Computed values

A neutral Cs vacancy (site 2 of 2) in Cs2BrClF2 (I4mm) (30-atom cell) was studied in r²SCAN, where its average nearest-neighbor outward relaxation at the defect site equals 0.299 Å and its greatest distance moved by any host atom equals 0.355 Å.
A neutral V_{O} center (site 1 of 3) in Ba3Mn2CoO9 (R3m) (cell size N_atoms = 30) was studied in PBEsol, where its average nearest-neighbor outward relaxation at the defect site equals 0.203 Å and its greatest distance moved by any host atom equals 0.204 Å.
Within r²SCAN, a neutral Ir-on-Zn antisite (14-fold site) in Y5IrZn4 (P4/mmm) (40-atom cell) is found to have an average nearest-neighbor outward relaxation at the defect site of -0.035 Å and a greatest distance moved by any host atom of 0.097 Å.
A neutral O vacancy in Ba3SnO (Imma) (30-atom cell) was studied in r²SCAN, where its average nearest-neighbor outward relaxation at the defect site equals 0.140 Å and its greatest distance moved by any host atom equals 0.166 Å.
Within r²SCAN, a neutral Ba vacancy in BaCu2P2 (P4/nmm) (30-atom cell) is found to have an average nearest-neighbor outward relaxation at the defect site of -0.103 Å and a greatest distance moved by any host atom of 0.318 Å.
A neutral Ni_{Cu} center (next to 8 Cu and 4 Ni) in Co2Ni3Cu2 (I4mm) (cell size N_atoms = 35) was studied in r²SCAN, where its average nearest-neighbor outward relaxation at the defect site equals -0.013 Å and its greatest distance moved by any host atom equals 0.017 Å.
Within r²SCAN, a neutral Sc vacancy in Sc4AlN5 (I4/m) (30-atom cell) is found to have an average nearest-neighbor outward relaxation at the defect site of 0.129 Å and a greatest distance moved by any host atom of 0.208 Å.
A neutral V_{Pt} center in BaPtIn3 (P4/nmm) (cell size N_atoms = 30) was studied in r²SCAN, where its average nearest-neighbor outward relaxation at the defect site equals -0.007 Å and its greatest distance moved by any host atom equals 0.097 Å.
A neutral As_{Sb} center in ordered InAs0.75Sb0.25 (P1) (cell size N_atoms = 32) was studied in r²SCAN, where its average nearest-neighbor outward relaxation at the defect site equals -0.138 Å and its greatest distance moved by any host atom equals 0.144 Å.
A neutral V_{In} center (site 3 of 3) in Sc2In3Ga3N8 (P3m1) (cell size N_atoms = 48) was studied in HSE06, where its average nearest-neighbor outward relaxation at the defect site equals 0.161 Å and its greatest distance moved by any host atom equals 0.202 Å.
Within r²SCAN, a neutral V_{Y} center (6-fold site) in Y3Al2 (P4/mbm) (cell size N_atoms = 30) is found to have an average nearest-neighbor outward relaxation at the defect site of 0.023 Å and a greatest distance moved by any host atom of 0.151 Å.
A neutral V_{B} center in InBPAs (Pmm2) (cell size N_atoms = 32) was studied in r²SCAN, where its average nearest-neighbor outward relaxation at the defect site equals 0.056 Å and its greatest distance moved by any host atom equals 0.260 Å.